Calculated properties

| formula | space group | system | functional | remark | result | experiment |
|---|---|---|---|---|---|---|
| tetragonal LaY3Ag2 | P4/mmm, No. 123 | uniaxially strained by +3.6% along [110] | DFT-PBEsol | - | density of states within about 0.2 eV of the Fermi level 1.138 states/eV per atom; energy relative to the unstrained cell 6.625 meV/atom; uniaxial stress, positive in tension 2.225 GPa | - |
| CuPtAgAl | F-43m | - | DFT-HSE06 | - | density of states within about 0.2 eV of the Fermi level 0.263 states/eV per atom; mean Fermi velocity 13.07 10⁵ m/s | - |
| tetragonal TaMo2B2 | P4/mbm, No. 127 | under biaxial strain of +1.6% in the (001) plane | PBEsol+DMFT | - | calculated band gap 0.0 eV | - |
| tetragonal UFe2P2 | P4/nmm, No. 129 | under biaxial strain of +1% in the (001) plane | DFT-PBEsol | - | volume 13 Å³ per atom | - |
| trigonal Cs2YScTe4 | P-3m1, No. 164 | - | DFT-r2SCAN | - | hole mass (harmonic mean over directions) 0.424 m_e; shear modulus (Hill average) 17.62 GPa; Young's modulus (Hill average) 44.19 GPa; elastic constant C11 50.48 GPa; elastic constant C12 18.73 GPa | - |
| orthorhombic Pt5Ni3 | Cmmm, No. 65 | - | DFT-r2SCAN | - | calculated band gap 0.0 eV | - |
| cubic KYHfTiO6 | F-43m, No. 216 | 2 GPa | mBJ | - | mean electron effective mass 0.64 electron masses | - |
| orthorhombic MgLi2SiS4 | Ama2, No. 40 | - | vdW-DF3-opt1 | doubtful: it includes the strain energy of another functional's geometry | energy relative to the I-42m order 187.6 meV/atom | - |
| antifluorite dimagnesium germanide | Fm-3m, No. 225 | [001] axis strained by +2%, remaining dimensions unchanged | SevenNet-0 (machine-learned potential) | - | energy relative to the unstrained cell 2.109 meV/atom; uniaxial stress, positive in tension 1.534 GPa | - |
| cubic W3Sn | Pm-3n, No. 223 | - | DFT-PBEsol | - | Poisson's ratio (Hill average) 0.304; longitudinal speed of sound in a polycrystal 4.982 km/s; transverse speed of sound in a polycrystal 2.644 km/s; elastic Debye temperature 345.7 K | - |
| orthorhombic dilithium oxide | Pnma, No. 62 | - | WC | - | calculated smallest direct gap 5.732 eV | - |
| alpha-ThSi2-type lanthanum disilicide | I41/amd, No. 141 | - | DFT-r2SCAN | - | density 4.944 g/cm³; mean distance to the nearest neighbour 2.605 Å; lattice constant a 4.371 Å; lattice constant c 13.72 Å; mean distance from the La site to its 12 nearest neighbours 3.251 Å | density = 5.1 g/cm³, a = 4.27, c = 13.74 Å (ThSi2 type) |
| rhombohedral Ta5C4N | R-3m, No. 166 | - | OFR2 | - | density of states within about 0.2 eV of the Fermi level 0.312 states/eV per atom | - |
| orthorhombic MgLaIrGe2 | F222, No. 22 | F222-ordered | DFT-r2SCAN | - | volume 20 Å³ per atom | - |
| RhPtAl2 | Fm-3m | - | DFT-PBEsol | without LO-TO splitting | highest zone-center phonon frequency 318 cm⁻¹ | - |
| Cd4Mg6TeS3Se6 | Pm | - | DFT-r2SCAN | - | calculated band gap 1.8 eV | - |